P-4m2 GaAlAs2 doped with 1.4×10²¹ cm⁻³ Mg (12.5% of the Al sites), ordered alloy phase, periodic dopants in the neutral charge state, undoped r2SCAN lattice vectors, spin-orbit effects omitted
functional: TASK on r²SCAN geometries
remark: the same calculation in HSE06 missed its lab check
computed E_g(doped) − E_g(undoped), taken between host-like band edges: -0.034 eV

2H-WS2 (P63/mmc) with a substitutional Sb_S density of 7.7×10²⁰ cm⁻³ (2.08% of the S sublattice), layered crystal in bulk form, neutral dopant superlattice, r2SCAN+rVV10 cell parameters of the undoped host, SOC excluded
functional: LAK on r²SCAN+rVV10 geometries
remark: the same calculation in HSE06 missed its lab check
computed E_g(doped) − E_g(undoped), taken between host-like band edges: -0.082 eV